First-principles data

PBE+U run on NiCrSiO5 (space group No. 15) finished: V/N = 11.1 Å³/atom
r²SCAN run on Ni2PdFe3 (space group No. 12), biaxially strained by +2% in the (001) plane finished: calculated VBM–CBM gap = 0.00 eV
PBE run on AlInTe3 (space group No. 194) finished: C44 = 18.49 GPa
vdW-DF-C09 run on NiCu3Al4 (space group P4/mmm), -0.75% biaxial strain in the (110) plane finished: near-Fermi-level density of states (DOS, window half-width ≈ 0.2 eV) = 0.221 states/eV per atom
PBEsol run on IrCo2Pt (space group C2/m) finished: near-Fermi-level density of states (DOS, window half-width ≈ 0.2 eV) = 1.284 states/eV per atom, Fermi velocity averaged over the Fermi surface = 3.124 10⁵ m/s, spin polarisation near the Fermi level = -25.98 %, largest local spin magnetic moment μ_spin = 1.727 μ_B
rigid-ion Morse (force field) run on anatase-type tin dioxide (space group No. 141) finished: energy relative to the P63/mmc phase = -426.9 meV atom⁻¹
r²SCAN run on palladium (space group No. 139) finished: near-Fermi-level density of states (DOS, window half-width ≈ 0.2 eV) = 1.435 states/eV per atom, Fermi velocity averaged over the Fermi surface = 4.329 10⁵ m/s
PBE run on Au2ClBr (space group No. 123) finished: Fermi velocity averaged over the Fermi surface = 2.384 10⁵ m/s, C11 = 70.85 GPa, C12 = 56.08 GPa, C13 = 53.38 GPa, C33 = 73.62 GPa, C44 = -28.36 GPa
PBEsol run on IrMn3 (space group No. 194), biaxially strained by -0.8% in the (11-20) plane finished: out-of-plane strain normal to (11-20) = 0.641 %
PBEsol run on GeSiO4 (space group C2221), -1% uniaxial strain along [001] finished: conduction-band effective mass = 0.52 m0
rev-vdW-DF2 run on CoBi2Te4 (space group R-3m) finished: heat of formation = -0.06 eV per atom
LAK run on molybdenum diselenide, ultrathin sheet finished: calculated VBM–CBM gap = 1.48 eV
LDA run on barium aluminum tantalate (space group No. 123) finished: hole conductivity effective mass (directional harmonic mean) = 1.407 m0
PBEsol run on YSc2N3 (space group No. 71) finished: V/N = 12.3 Å³/atom
PBE+D3(BJ) run on WSSe (space group No. 187) finished: V/N = 18.6 Å³/atom
PET-MAD-S 1.6 (machine-learned potential) run on InPt6P (space group No. 123) finished: heat of formation = -0.18 eV per atom
MACE-MPA-0 (machine-learned potential) run on TiHfSiGe (space group No. 6), biaxially strained by -1% in the (001) plane finished: E_strain = 2.682 meV atom⁻¹, mean in-plane normal stress in the tension-positive convention = -2.601 GPa
PBE run on MoTiS5 (space group No. 6) finished: heat of formation = -0.45 eV per atom
PBEsol run on WCaBa2Se6 (space group No. 87) (remark: doubtful) finished: near-Fermi-level density of states (DOS, window half-width ≈ 0.2 eV) = 0.191 states/eV per atom
PBE run on ZnMn3 (space group No. 139) finished: magnetic moment per atom = 0.54 μB per atom
PBE+D3(BJ) run on Ga4Te2SeS (space group No. 156), uniaxially strained by -2.4% along [11-20] finished: V/N = 26.1 Å³/atom
PBEsol run on In2Ru3Mn3C2 (space group No. 99) finished: V/N = 12.7 Å³/atom
r²SCAN run on Sn5SrBa4O15 (space group No. 123) finished: heat of formation = -2.50 eV per atom
PBEsol run on AgCo2Rh (space group No. 156) finished: magnetic moment per atom = 0.96 μB per atom